First-principles data

Q: What does r2SCAN+rVV10 give for F<sub>4</sub>OV<sub>2</sub> [#15]?
A: The net magnetic moment is 0.57 μB per atom.

Q: What does DFT-HSE06 give for a neutral zirconium vacancy in HfZr<sub>2</sub> [#191] (36 atoms per supercell)?
A: The density of states within about 0.4 eV of the Fermi level is 0.720 states/eV per atom.

Q: What does r2SCAN+rVV10 give for lead incorporated on the tin sublattice (next to 5 As and 1 S) in As<sub>3</sub>SSn<sub>4</sub> [#65] (sublattice concentration 1/16)?
A: The density of states within about 0.4 eV of the Fermi level is 0.384 states/eV per atom.

Task: estimate the DFT (LDA) result for Au<sub>4</sub>Cu<sub>5</sub>Pt [#123].
Answer: density of states within about 0.2 eV of the Fermi level 0.314 states/eV per atom

Task: estimate the r2SCAN+rVV10 result for a free-standing 2D crystal of S<sub>5</sub>SeTa<sub>2</sub>W [#8] (1-layer).
Answer: formation energy -1.04 eV per atom

Q: What does DFT-HSE06 give for FeCuSb2O6 [R3] (remark: doubtful: a reported test of magnetic order or of stability may not show what is said of it)?
A: The largest spin moment on one atom is 4.166 μB.

Task: estimate the r2SCAN+D3(BJ) result for a free-standing 2D crystal of ordered HfS<sub>0.5</sub>Se<sub>1.5</sub> [#10] (2 layers thick).
Answer: hole mass (harmonic mean over directions) 0.209 m_e

Task: estimate the DFT-PBEsol result for Ba<sub>3</sub>Fe<sub>2</sub>O<sub>9</sub>Zr [#164] (remark: doubtful: the moment doesn't fit the electron count, so bands are partly filled on this k-mesh).
Answer: largest spin moment on one atom 2.862 μB

Q: What does TASK give for HfVO4 [C2/m]?
A: The largest spin moment on one atom is 1.114 μB.

Task: estimate the DFT-r2SCAN result for magnesium at a substitutional site (site 3 of 3) in open-framework Si (Si24) (sublattice concentration 1/60) (remark: doubtful: the moment doesn't fit the electron count, so bands are partly filled on this k-mesh).
Answer: net spin moment of the cell 0.748 μB and largest spin moment on one atom 0.104 μB

Q: What does MACE-MPA-0 (machine-learned potential) give for CoI<sub>12</sub>Y<sub>7</sub> [#148]?
A: The formation energy is -1.38 eV per atom.

Task: estimate the DFT-HSE06 result for Al<sub>5</sub>As<sub>2</sub>P<sub>2</sub>Sb (11-20) [#160] (4.0 Å thick).
Answer: ionization potential 6.12 eV

Task: estimate the optB86b-vdW result for Re substituting for Ga (site 2 of 2) in CaGa4O7 [C2/c] (1 in 8) (remark: doubtful: it includes the strain energy of another functional's geometry).
Answer: substitution energy 5.09 eV

Q: What does DFT-r2SCAN give for Pt<sub>5</sub>Sn [#65]?
A: The formation energy is -0.23 eV per atom.

Task: estimate the DFT-PBEsol result for CsF<sub>2</sub> (0 0 1) [#139] (7.1 Å thick).
Answer: work function 7.04 eV

Q: What does DFT-PBEsol give for Ag<sub>2</sub>KSbSe<sub>4</sub> [#121]?
A: The formation energy is -0.31 eV per atom.